Computed values

compound, space group, case, functional, remark, result
ZrSi2, "Cmcm, no. 63", "(010) surface, outer planes as cut: Zr/Si/Si/Zr at depths of 0.0/0.8/2.3/3.1 Å, axes: 3.7 × 14.8 × 3.7 Å", rev-vdW-DF2, not checked against measurements, γ_surf (at mid-range chemical potentials) 2.35 J m-2; γ_surf (Si-poor limit) 2.28 J m-2; γ_surf (Si-rich limit) 2.41 J m-2
monoclinic Ga2O3, -, "substitutional scandium impurity at the gallium site, on the 4i site with 6 O neighbours at a mean 2.00 Å", HSE06, this charge state isn't settled, "dNN(Sc–O) at q = +1 2.01 Å; off-center distance of the Sc dopant, charge state +1 0.08 Å; dNN(Sc–O) at q = 0 2.01 Å; off-center distance of the Sc dopant, charge state 0 0.05 Å"
Pb2ZrTiO6, R3m, interstitial Mo, HSE06, this charge state isn't settled, dNN(Mo–O) at q = -1 2.14 Å; dNN(Mo–O) at q = -2 2.17 Å
hydroxylated m-ZrO2(-111) with 4.5 bridging OH/nm², -, "reaction Ru(tmm)(CO)3 → RuC7H6O3* (in which its C bonds to the surface's O; Ru(tmm)(CO)3 = tricarbonyl(trimethylenemethane)ruthenium), 1.33 nm² cell, gas at 10 Pa", transition-state theory on ωB97M-V//r²SCAN+rVV10, r2SCAN+rVV10 missed its lab check on sticking probabilities; with estimated vibrations, log10(k/s⁻¹) from the adsorbed state at 250 °C 3.3
Ni_ad on free-standing ML 2H-MoTe2, -, -, dielectric-dependent range-separated hybrid r²SCAN, the same atoms are lower as another defect; such values missed their lab check, (0/+) donor level above the valence band 0.21 eV; (0/+) donor level below the conduction band 1.69 eV; (+1/0) transition level referenced to vacuum -5.18 eV
Si(001)-(2×1):H surface, -, "band of the bend of SiH bonded to three Si (the higher in wavenumber of 2 such; one mode per cell) at the reacting site after the step BH3(g) + H* → BH2* + H2(g) (at a surface Ge atom next to Si), 2.4 nm² cell", rev-vdW-DF2, not checked against measurements; the product may have lower forms, IIR per cell (E ⊥ surface) 0.2 km/mol
reaction Ir(EtCp)(cod)* → Ir(cyclo[CCH2CH2CHCHCH2CH2CH])(EtCp)* + H* on Ir(111) precovered with 5.6 NH per nm², -, "1.61 nm² cell, cod: 1,5-cyclooctadiene", harmonic transition-state theory on rev-vdW-DF2, "this method missed its lab check on clean surfaces' barriers; the layer has a lower arrangement that the search missed; the layer rearranges into a higher form than its reference, and a lower one may exist; the search may have missed a lower arrangement of the layer; may be too fast, as any rise to the separated fragments isn't counted", log10 of the forward rate constant in s⁻¹ at 200 °C 0.7; log10 of the forward rate constant in s⁻¹ at 300 °C 2.9; log10 of the forward rate constant in s⁻¹ at 400 °C 4.4
a 4-atom Sb cluster on bare AlN(10-10), -, unreacted with the surface, rev-vdW-DF2, the same calculation in r2SCAN+rVV10 missed its lab check, energy of the heaped or upright form less the flat-lying form 1.34 eV
tungstenite (WS2), "P6_3/mmc, no. 194", substitutional strontium impurity at the tungsten site, r²SCAN+rVV10, -, Bader charge of the Sr atom in charge state 0 1.29 e; Bader charge of the Sr atom in charge state -1 1.27 e
a-InGaZnO4, -, "In atom (bonded to 5 O; to 6 O without the defect; 2.45 Å from the defect) at an O vacancy holding one H (charge +1; as H on metal; the missing O was bonded to 1 In, 1 Ga and 1 Zn; nearest metals Zn at 2.0 Å, Ga at 2.0 Å, In at 2.5 Å, Ga at 2.7 Å and Ga at 3.1 Å)", r2SCAN, "such values missed their lab check, which had only other elements; a learned potential made the glass", ¹¹⁵In NMR quadrupolar coupling parameter C_Q 249 MHz; EFG tensor asymmetry 0.27
gaseous NbOCl2, -, name: dichlorooxoniobium, ωB97M-V//ωB97X-D3(BJ), -, Nb 4d character of the orbital vacated on vertical ionization 70 %; Nb 5s character of the orbital vacated on vertical ionization 17 %; Cl 3p character of the orbital vacated on vertical ionization 5 %; ionized-orbital character not attributable to occupied free-atom shells (vertical ionization) 5 %; RMS radius of the orbital vacated by vertical ionization 1.4 Å
clean β-Si3N4(0001) surface, -, "C atom (bonded to 3 H and Al) of intact adsorbed AlMe2Cl, coverage 0.67 per nm²", r²SCAN+rVV10, "the surface is metastable, as it has a lower form; at best metastable, as a reacted form is lower", "C–H bond length 1.09 Å; C–Al bond length 1.92 Å; height along the surface normal, measured from the adsorbate-free slab's topmost heavy atom 2.8 Å"
monoclinic HfO2, "P2_1/c, no. 14", "substitutional tin impurity at the hafnium site, net spin 1 μB at charge -1 and 0 μB at charge -2", r2SCAN, one charge is never the lowest (negative U), "configuration-coordinate difference ΔQ between the q = -1 and q = -2 equilibrium geometries 2.00 amu^½ Å; largest atom displacement on changing charge state, -1/-2 0.18 Å"
dissociative ionization of gas-phase TiBr4 by electron impact to give TiBr3⁺ + Br + 2e⁻, -, -, CCSD(T)//ωB97X-D3(BJ), not checked against measurements; some of this molecule's thresholds have a large triples correction, 0 K thermochemical threshold energy 11.85 eV
gas-phase ion-pair formation e⁻ + TaCl5(PMe3) → TaCl4(PMe3)⁺ + Cl⁻ + e⁻, -, -, ωB97M-V//ωB97X-D3(BJ), not checked against measurements, 0 K thermochemical threshold energy 6.60 eV
bare Cu(111), -, "reaction Ru(tmm)(CO)3 → Ru(tmm)(CO)2* + CO* (Ru(tmm)(CO)3 = tricarbonyl(trimethylenemethane)ruthenium) at a full inhibitor layer of CF3COOH (bound by CF3COOH → C2O2F3* + ½ H2; 6.1 per nm²), less one molecule per cell,, 1.48 nm² cell", optB88-vdW//r²SCAN+rVV10, "not checked against measurements; a surface atom is drawn up, over an unknown barrier; the inhibitors move aside, over an unknown barrier", "reaction energy with the products still adsorbed, referenced to the separated reactants 0.47 eV"
clean α-Al2O3(0001) surface, -, "O atom (bonded to C; one of 3 alike) of intact adsorbed W(CO)6, coverage 0.73 per nm²", PBEsol ΔSCF on r²SCAN+rVV10 geometries, "its lab check passed, but had no case like this; less sure, as electrons probably drifted into a level that the hole pulls down", O 1s XPS binding energy referred to the vacuum level of the surface before adsorption and calibrated to a single measured peak 540.53 eV; ΔBE(O 1s) vs. the substrate peak 5.07 eV
"native oxide of molybdenum, modeled as amorphous MoO3 with 4.1 OH per nm²", -, "reaction O-[C3H9Si]* + HfCl4 → O-HfCl3* + [C3H9Si]Cl at a full inhibitor layer of (dimethylamino)trimethylsilane (bound by SiMe3(NMe2) + H* → SiC3H9* + C2H7N; 2.7 per nm²), less one molecule per cell,, 1.46 nm² cell, gas at 10 Pa", transition-state theory on ωB97M-V//r²SCAN+rVV10, not checked against measurements; one patch of a glass that a learned potential made; with estimated vibrations, log10(k/s⁻¹) from the adsorbed state at 250 °C -6.1
O-deficient site (V_O) with added S close to the a-HfO2/a-In2O3 interface, -, 2.0 Å into the amorphous HfO2 from interface 1, HISS, one site in one model; a lower structure may be missing; includes a wider rearrangement of the stack; not checked against measurements, "E_bind of S (isolated-atom reference, positive = stable against loss of the atom), same charge +2 with and without the atom 2.77 eV; binding energy of S relative to a free S atom (positive if bound), Fermi level at the CBM of amorphous In2O3 2.77 eV"
free-standing h-BN monolayer with an Ni adatom, -, -, dielectric-dependent range-separated hybrid r²SCAN, -, thermodynamically stable charge state with the Fermi level at mid-gap 0.00 e; highest stable charge state 1 e; lower end of the range of stable charges -1 e
Ta((CH3)3CN)(CH3NCH2)(N(CH3)2)2 adsorbed on N-terminated ε-TaN(10-11), -, -, rev-vdW-DF2, -, "net Bader charge of the adsorbate -0.44 e; adsorbate-induced work function change, one adsorbate per 1.96 nm² -0.92 eV; top harmonic vibrational frequency of the adsorbed species 3037 cm-1"
CO2 on hydroxylated α-cristobalite SiO2(101) with 4.9 Q3 silanols per nm², -, "coverage 0.61 per nm², intact", ωB97M-V//r²SCAN+rVV10, the same calculation in r2SCAN+rVV10 missed its lab check, ΔE_ads (negative means binding) -0.32 eV
CO2 adsorbed on Rh(211), -, -, detailed balance with unit sticking on optB88-vdW//rev-vdW-DF2, the same calculation in rev-vdW-DF2 missed its lab check on binding energies, lg(k_des/s⁻¹) at T = 200 °C 10.1; lg(k_des/s⁻¹) at T = 300 °C 11.2; lg(k_des/s⁻¹) at T = 400 °C 11.9
gaseous InMe2(NH2), -, name: amidodimethylindium, binary-encounter-Bethe (BEB) theory on Hartree-Fock orbitals with an ωB97M-V threshold, not checked against measurements, electron-impact total ionization cross section (TICS) at 10 eV 0.412 Å²; electron-impact total ionization cross section (TICS) at 12 eV 1.17 Å²; electron-impact total ionization cross section (TICS) at 15 eV 2.42 Å²; electron-impact total ionization cross section (TICS) at 20 eV 5.33 Å²; electron-impact total ionization cross section (TICS) at 30 eV 9.18 Å²; electron-impact total ionization cross section (TICS) at 50 eV 12.5 Å²